| compound | space group | case | theory | remark | E_vac − EF [eV] |
|---|---|---|---|---|---|
| PtTa2Se6 | C2/m | sheet, 2 layers | mBEEF | doubtful | 5.28 |
| TaMoN | Cm, #8 | (010) surface plane, t_film = 5.9 Å | hybrid DFT (HSE06) | doubtful: the cells may differ in a second way, such as a distortion that only some of them made, so their differences needn't come from the stated change | 3.16 |
| Sb4Te3 | R-3m, #166 | (11-20) surface plane, t_film = 10.8 Å | r2SCAN+D4 | - | 4.68 |
| W5Mo4 | I4/mmm, #139 | (101) surface plane, t_film = 11.9 Å | DFT-PBEsol | - | 4.08 |
| Hf4PdCu | P4/mmm, #123 | (110) surface plane, t_film = 11.2 Å | DFT (r2SCAN) | - | 3.87 |
| Ir3Pt | R-3m, #166 | (11-20) surface plane, t_film = 4.1 Å | DFT (r2SCAN) | - | 4.89 |
| NiCuSb2 | P-3m1 | (10-10) surface, 3.5 Å film | DFT (LDA) | - | 4.94 |
| U2Pd2Sn | P4/mbm, #127 | (100) surface plane, t_film = 7.4 Å | DFT (r2SCAN) | - | 3.23 |
| Ca5Au2 | C2/c | (001) surface, 11.4 Å film | HSE12s | - | 2.90 |
| SrCaPtAl | R3m, #160 | (11-20) surface plane, t_film = 12.9 Å | DFT (r2SCAN) | - | 3.09 |
| VSiSb | P4/nmm | (100) surface, 7.0 Å film | DFT (r2SCAN) | - | 4.33 |
| SmNi2Si2 | I4/mmm | (100) surface, 4.0 Å film | DFT-PBEsol | - | 3.91 |
| Zr3VIn2C2 | P3m1, #156 | (11-20) surface plane, t_film = 6.5 Å | DFT (LDA) | - | 3.58 |
| CaIr2Sn2 | P4/nmm, #129 | (110) surface plane, t_film = 8.7 Å | DFT (r2SCAN) | - | 4.23 |
| Mg2Sc2Ir4B | I4/mmm, #139 | (101) surface plane, t_film = 18.7 Å | GAM | - | 3.90 |
| Ba4PtP | - | slab cut parallel to the (001) plane, ~10 Å thick, indexed on the ordered crystal's axes, outermost Pt replaced by Rh | DFT-PBEsol | - | 2.36 |
| CoNi | Pnma, #62 | (010) surface plane, t_film = 7.9 Å | AM05 | - | 4.93 |
| Ru3CoAl4 | - | slab cut parallel to the (100) plane, parent-cubic {110} orientation, thickness of about 8 Å, with replacement of the outermost aluminum by nickel | DFT-PBEsol | doubtful | 5.05 |
| TiMoSe4 | Cm, #8 | freestanding sheet, 4-layer | r2SCAN+D3(BJ) | - | 5.83 |
| ZrCoBC | P4/nmm | (100) surface, 10.1 Å film | optB86b-vdW | - | 4.53 |
| SnGeTe3 | - | In substituting for Ge in a sheet, 1 in 6 | r2SCAN+SOC | - | 4.98 |
| TiPt | - | (110) film, about 8 Å thick, with Au for the outermost Pt | hybrid DFT (HSE06) | - | 4.30 |
| Y3Pt2AuZn3 | - | slab cut parallel to the (10-10) plane, ≈13-Å-thick layer | v2-sregTM | - | 3.47 |
| Ba2Au | I4/mcm, #140 | (100) surface plane, t_film = 15.7 Å | HSEsol | - | 2.30 |